Calculated properties

ωB97M-V//ωB97X-D3(BJ) run on ion-pair production in the gas phase (e + VI₃ → VI₂⁺ + I⁻ + e) (remark: not checked against measurements) finished: thermochemical threshold E_th(0 K) = 7.66 eV
transition-state theory on optB88-vdW//r²SCAN+rVV10 run on pristine Cu(111), RuO4 adsorbed on a full inhibitor layer of acetic acid (bound by AcOH → C2H3O2* + ½ H2; 6.7 per nm²), less one molecule per cell,, 1.48 nm² cell (remark: not checked against measurements; the inhibitors move aside, over an unknown barrier; with estimated vibrations) finished: Arrhenius desorption activation energy of the intact molecule at 250 °C = 1.74 eV, log10 of the rate constant for non-dissociative desorption in s⁻¹ at 150 °C = -3.7, log10 of the rate constant for non-dissociative desorption in s⁻¹ at 250 °C = 0.3, log10 of the rate constant for non-dissociative desorption in s⁻¹ at 350 °C = 2.9
HSE06 on r²SCAN geometries run on low-density amorphous InGaZnO₄ (5.24 g/cm³), O atom (bonded to 1 In, 1 Ga and 1 Zn; 2.98 Å from the defect) at an O vacancy holding one H (charge -1; as H on metal; the missing O was bonded to 2 In, 1 Ga and 1 Zn; nearest metals Zn at 1.8 Å, Ga at 1.9 Å, In at 2.0 Å, In at 2.6 Å and In at 3.8 Å) (remark: such values missed their lab check; a learned potential made the glass; it may ionize in a larger cell; metals trap two of the electrons, and in HSE06 such forms are almost never as stable as charge +1) finished: ¹⁷O quadrupole coupling constant (C_Q) = 5.02 MHz
transition-state theory on rev-vdW-DF2//r²SCAN+rVV10 run on amorphous SiO2 with 4.1 OH per nm², reaction O-H* + Ru(cymene)(chd) → O-Ru(chd)(cymene·H)* (Ru(cymene)(chd) = (1,3-cyclohexadiene)(p-cymene)ruthenium), 1.45 nm² cell, gas at 10 Pa (remark: this method missed its lab check on sticking probabilities; a lower path may exist; one patch of a glass that a learned potential made; the adsorbed and transition states count from slightly different forms of the surface; the product can fall back, so it assumes a further step that takes 1 s; the reference surface relaxed to a lower form; the slab has a lower form; with estimated vibrations) finished: log10 of the net rate per site in s⁻¹ at 150 °C, ignoring competing reactions = -7.9, log10 of the net rate per site in s⁻¹ at 250 °C, ignoring competing reactions = -9.5, log10 of the net rate per site in s⁻¹ at 350 °C, ignoring competing reactions = -10.6, log10 of the net rate per site in s⁻¹ at 450 °C, ignoring competing reactions = -11.4
B2GP-PLYP-D3(BJ)//ωB97X-D3(BJ) run on gaseous CS2, name: carbon disulfide (remark: not checked against measurements) finished: EA (adiabatic) = 0.34 eV, anion VDE = 1.14 eV
r²SCAN+rVV10 with HSE06 band edges run on GaSb-I, Ge replacing Ga (remark: this method missed its lab check) finished: most positive thermodynamically stable charge state = 1 e, lowest thermodynamically stable charge state = 0.00 e
dielectric-dependent r²SCAN hybrid on r²SCAN geometries run on ZnS (F-43m, no. 216), 90° Lomer dislocation, Burgers vector 1/2⟨110⟩, line along ⟨110⟩, glide plane (001), lowest core structure found, dipole array with cores 19 Å apart (remark: not checked against measurements; the crystal between the cell's cores is strongly sheared) finished: total dislocation energy per unit length, core plus elastic, averaged over the S and Zn cores = 1.207 eV/Å
DFT (r2SCAN) run on an O vacancy holding one H in amorphous Ga-Zn oxide (Ga:Zn = 1:1), charge 0, with H bonded to Ga at 1.62 Å, Zn at 1.93 Å, and 2.77 Å from the nearest O (remark: a learned potential made the glass) finished: Q_B(H) = -0.43 e